Computed values

When rhombohedral SnGaNiSiO6 [R3, No. 146] is calculated with DFT-PBEsol (remark: doubtful: the cell and its end members may not have kept one structure), the energy of mixing from NiGaSi2O6 and NiGaSn2O6 in the R3 structure is 60.19 meV/atom.